Compound  Symmetry  System  Functional  Remark  Result
TiTa2Mo  Immm  W substituting for Ta, 1 in 18  hybrid DFT (HSE06)  -  density of states within about 0.4 eV of the Fermi level 0.869 states/eV per atom
Sr2MgAg4Ga3  P-4m2  neutral Mg-on-Ga antisite (5-fold site), 30-atom cell, from the pure elements  PET-MAD-S 1.6 (machine-learned potential)  -  formation energy 0.61 eV
Pb4SnTe5  I4/mmm  -  r²SCAN+rVV10  -  electron effective mass 0.15 m_e
monoclinic FeCo4PdPt5Cu  #6  -  DFT (r2SCAN)  -  calculated band gap 0.00 eV
monoclinic CdHg5STe5  #8  V_Hg (q = 0) defect (site 4 of 5), relative to the pure elements, supercell of 36 atoms  PET-OMAD-S (machine-learned potential)  -  formation energy 1.29 eV
(001) monoclinic ScWN3 surface  #11  15.0 Å slab  DFT (PBEsol)  -  ionization potential 5.40 eV
orthorhombic Ca2Rh3CuSb4  #21  -  v2-sregTM  -  density of states within about 0.4 eV of the Fermi level 0.534 states/eV per atom
pyrochlore Sc2Mn2O7  -  -  r²SCANh  -  calculated widest gap near the Fermi level 2.836 eV; calculated gap between filled and empty levels 2.836 eV; largest spin moment on one atom 2.730 μB
(0001) trigonal Pt2In3 surface  #164  5.5 Å slab  DFT (LDA)  -  work function 4.50 eV
(010) orthorhombic Hf6In5Sb surface  #65  13.2 Å slab  DFT (PBEsol)  -  surface energy 1.41 J/m2
tetragonal CaLaYAg  #99  -  GAM  doubtful: it includes the strain energy of another functional's geometry  formation energy 0.00 eV/atom
(11-20) trigonal Li2UN2 surface  #164  3.4 Å slab  hybrid DFT (HSE06)  -  magnetic moment 0.40 μB/atom
trigonal UV2O6  #162  H_i (q = 0) defect, 27 atoms per supercell  hybrid DFT (HSE06)  -  net spin moment of the cell 13 μB; largest spin moment on one atom 1.392 μB
(100) orthorhombic ordered Mg0.5Zn0.5Te surface  #33  11.4 Å slab  HISS  -  ionization potential 6.32 eV
monoclinic TiSn3S8  #10  nanosheet, 2 monolayers  HSE06+D3  -  calculated band gap 1.34 eV
TaMo3  P4/nmm  -  SCAN+rVV10  doubtful: it includes the strain energy of another functional's geometry  formation energy -0.14 eV/atom
orthorhombic Zr4C2NO  #65  -  BEEF-vdW  -  bulk modulus 220 GPa
orthorhombic Pd3CuAu4  #65  -  OFR2  doubtful: it includes the strain energy of another functional's geometry  energy of mixing from Pd3Cu5 and Pd3Au5 in the Cmmm structure -5.579 meV/atom
ZrIr2  I41/amd  (001) surface, 12.3 Å film  MGGAC  -  density of states within about 0.2 eV of the Fermi level 0.698 states/eV per atom
Ca3La4  -  (101)-cut slab, ~11 Å slab cut parallel to {771} of the cubic parent structure, with Sr occupying the outermost Ca sites  DFT (r2SCAN)  -  density of states within about 0.2 eV of the Fermi level 1.319 states/eV per atom
Ag2SnSSe2  Cmc21  (010) surface, 3.6 Å film  DFT (r2SCAN)  -  ionization potential 5.36 eV
(11-20) trigonal SrRhO6I surface  #149  10.4 Å slab  r²SCAN+rVV10  -  ionization potential 5.79 eV
trigonal LaGeI  #164  nanosheet, 1-layer-thick film  r²SCAN+D3(BJ)-ATM+SOC  doubtful  density of states within about 0.2 eV of the Fermi level 0.298 states/eV per atom
(10-11) rhombohedral Ir2CuAl4 surface  #166  10.8 Å slab  hybrid DFT (HSE06)  -  work function 4.11 eV
NiCuS4  -  P substituting for S (site 2 of 2) in a sheet, 1 in 24  DFT (r2SCAN)  -  work function 5.11 eV
hexagonal ThPtAl  #189  -  r²SCAN+SOC  doubtful: it includes the strain energy of another functional's geometry  formation energy -1.17 eV/atom
LaRhAl2  Cmcm  (110) surface, 11.8 Å film  MACE-MPA-0 (machine-learned potential)  -  surface energy 1.16 J/m2
(010) monoclinic Al2NP surface  #8  5.2 Å slab  DFT (LDA)  -  ionization potential 5.47 eV
L12-ordered CrPt3  -  Pd_Cr defect, 12.5% Pd-doped  DFT (PBEsol)  -  density of states within about 0.4 eV of the Fermi level 1.129 states/eV per atom; spin polarisation near the Fermi level 49.76 %; net spin moment of the cell 16.91 μB; largest spin moment on one atom 2.696 μB
Co2Ga2Sn  P-3m1  -  DFT (LDA)  -  formation energy -0.21 eV/atom
(110) cubic MgYAuAg surface  #216  9.7 Å slab  MS1  doubtful: it includes the strain energy of another functional's geometry  surface energy 1.03 J/m2
Ta7NbC8  P2/m  -  DFT (PBEsol)  -  density of states within about 0.4 eV of the Fermi level 0.314 states/eV per atom